DFT results

r2SCAN gives CaMgGeO4 [Pnma] a Fröhlich polaron coupling constant for holes of 6.08.
r2SCAN with HSE06 band edges gives O on N's site in Hf2N2S [P-3m1] (in the growth that favours it most) (remark: further charges may be stable) a formation energy with the Fermi level at midgap of -0.59 eV.
HSE06 with spin–orbit coupling gives CuSnSbSe3 [P2_1/m] an intrinsic S at T = 300 K (DOS scattering model) of -78 uV/K.
rev-vdW-DF2 predicts that rhombohedral GeTe has an elastic stiffness constant C33 of 41.0 GPa, an elastic stiffness constant C44 of 30.6 GPa and an elastic stiffness constant C66 of 37.0 GPa.
r2SCAN gives VCr [Imma] (remark: The state that began with all its spins parallel has lost its moments, and lies 9.5 meV per spin above this order in r2SCAN, which is far less than parallel spins do in the model. So its spins don't follow the model, and none of these values can be relied on) a spin-wave velocity along the fastest direction of 91 km s⁻¹.
r2SCAN gives Mg2IrAg2 [I4/mmm] an absolute value of the nuclear quadrupole coupling constant of iridium of 211 MHz and a maximum iridium nuclear quadrupole resonance (NQR) frequency of 106 MHz.
r2SCAN gives the 197Au Mössbauer spectrum of La2AgAuSn2 [P3m1] an electric quadrupole splitting at the gold nucleus of 1.94 mm/s, an electric field gradient (EFG) V_zz at gold nuclei of 18.3 ×10²¹ V/m² and a (V_xx − V_yy)/V_zz at the Au site of 0.00.
r2SCAN+rVV10 predicts that CaNi [R-3m] has a lowest plasmon energy ħω_pl of 8.59 eV.
r2SCAN+rVV10 gives MnGa2Te3S [P1] an rms atomic displacement of manganese per Cartesian direction at 298 K of 0.126 Å, an rms atomic displacement of gallium per Cartesian direction at 298 K of 0.115 Å, an rms atomic displacement of tellurium per Cartesian direction at 298 K of 0.114 Å and an rms atomic displacement of sulfur per Cartesian direction at 298 K of 0.116 Å.
r2SCAN with HSE06 band edges gives the O self-interstitial in low-BaSi2O5 (at the chemical potential limit most favorable to the defect) a defect formation energy at the valence band maximum (q = +2) of 0.84 eV.
r2SCAN gives Ni4N [Pm-3m] an imaginary dielectric function ε_2 (interband only) at 3 eV of 11 and an imaginary dielectric function ε_2 (interband only) at 5 eV of 8.4.
r2SCAN with spin–orbit coupling gives YFeRuGe2 [I-4m2] an orbital magnetic moment of iron with spins along c of 0.054 μ_B and an orbital contribution to the Fe magnetic moment with spins oriented along the a axis of 0.079 μ_B.
r2SCAN with spin–orbit coupling gives Mn2PtAuSb2 [R3m] a magnetic anisotropy constant K of 0.23 MJ/m³, a MAE of 0.090 meV per magnetic atom, a magnetocrystalline anisotropy field μ₀H_A of 0.69 T, a magnetic hardness parameter √(K/(μ₀M_s²)) of 0.64 and a theoretical limit of the magnetic energy product (BH)_max of 140 kJ/m³.
r2SCAN+rVV10 gives RbUS2 [R-3m] a mean Bader basin volume V_Bader of Rb of 27.5 Å^3, a mean Bader basin volume V_Bader of U of 21.7 Å^3 and a mean Bader basin volume V_Bader of S of 31.9 Å^3.
r2SCAN predicts that Ra2YIrO6 [Fm-3m] has a magnon stiffness of 448 meV Å² and a micromagnetic exchange stiffness of 2.4 pJ/m.
r2SCAN predicts that Ag4AuZn4 [I4/mmm] has an electric field gradient (EFG) V_zz at gold nuclei of -7.66 ×10²¹ V/m², a (V_xx − V_yy)/V_zz at the Au site of 0.00, an absolute value of the nuclear quadrupole coupling constant of gold of 101 MHz and a maximum gold nuclear quadrupole resonance (NQR) frequency of 50.6 MHz.
r2SCAN+U with HSE06's shift gives amorphous Si76Al18La6 oxynitride with 38% N (remark: a learned potential made the glass) a calculated E_g (Tauc) of 5.246 eV and a RI at 633 nm of 1.756.
r2SCAN+U predicts that MgMnP2O7 [C2] (T = 300 K) has a frequency below which phonons contribute 50% of κ_L in 100 nm grains of 175 1/cm and a frequency below which phonons contribute 90% of κ_L in 100 nm grains of 479 1/cm.
r2SCAN with spin–orbit coupling gives Mg2Co2Al [Immm] an orbital magnetic moment of aluminum with spins along c of -0.003 μ_B and an Al orbital magnetic moment (spin quantization axis along b) of -0.003 μ_B.
r2SCAN gives LiSrPO4 [P61] an rms atomic displacement of lithium per Cartesian direction at 0 K of 0.079 Å, an rms atomic displacement of strontium per Cartesian direction at 0 K of 0.042 Å, an rms atomic displacement of phosphorus per Cartesian direction at 0 K of 0.041 Å and an rms atomic displacement of oxygen per Cartesian direction at 0 K of 0.061 Å.
r2SCAN with spin–orbit coupling gives holes in Sn2Sb2Te5 [P-3m1] (remark: The undoped crystal's own electrons and holes change the coefficient by 10 μV/K or more up to 10¹⁹ per cm³ at 300 K, up to 10²⁰ at 600 K and up to 10²⁰ at 900 K, and the second set's often at heavier doping and lower temperature too. Those values hang on the overlap, and on giving electrons and holes the same relaxation time. r2SCAN can close a real gap) a thermopower at 600 K for a doping level of 1e+21 cm⁻³ of 31 uV/K.
r2SCAN+rVV10 gives I4mm BaSrTi2O6(100) [perovskite (110)]/Fd-3m MgAl2O4(110) an interface dipole of -0.46 eV.
r2SCAN predicts that Y6Co2Ru [Immm] has an asymptotic Curie temperature of 132 K.
r2SCAN predicts that NiC2N4H2 [Pnnm] (at 300 K) has a κ_L,a of 5.8 W/(m K), a lattice thermal conductivity along the b axis of 8.0 W/(m K) and a lattice thermal conductivity along the c axis of 13 W/(m K).
r2SCAN+U shifted to the HSE06 gap gives CrP4O12 [C2/c] a 589 nm absorption coefficient due to k-conserving transitions of 4.3 per μm.
r2SCAN gives Fe2Rh2Pt5 [Fmmm] a (V_xx − V_yy)/V_zz at the Fe site of 0.09 and a (V_xx − V_yy)/V_zz at the Rh site of 0.14.
r2SCAN with HSE06 band edges gives Ba3ZnON2 [P4/mmm] a p-type limit of E_F − E_V of 1.02 eV and an n-type doping limit below the CBM of 0.03 eV.
r2SCAN with HSE06 band edges predicts that a vanadium dopant on a Nb site in Sr2NbN3 [C2/c] has a transition level ε(0/1-) measured down from the CBM of 0.30 eV.
r2SCAN with spin–orbit coupling gives TlGeVBr6 [P312] an orbital magnetic moment of vanadium with spins along c of 0.002 μ_B, an orbital magnetic moment of bromine with spins along c of 0.002 μ_B, a V orbital moment for magnetization along [1 −1 0] of -0.043 μ_B and a Br orbital moment for magnetization along [1 −1 0] of 0.003 μ_B.
r2SCAN predicts that Sr8CuIn2 [C2/m] has a strontium 4d density of states at the Fermi energy per eV per strontium atom of 0.49, a copper 3d density of states at the Fermi energy per eV per copper atom of 0.026, an indium 5s density of states at the Fermi energy per eV per indium atom of 0.011 and an indium 5p density of states at the Fermi energy per eV per indium atom of 0.62.
r2SCAN+U+rVV10 gives Tl2CrSnBr6 [P-1] a calculated band-gap energy of 0.86 eV.
HSE06 with spin–orbit coupling gives electrons in ZnS [P3m1] a thermopower at 300 K for a doping level of 1e+18 cm⁻³ of -290 uV/K, a thermopower at 300 K for a doping level of 1e+19 cm⁻³ of -118 uV/K and a thermopower at 300 K for a doping level of 1e+20 cm⁻³ of -30 uV/K.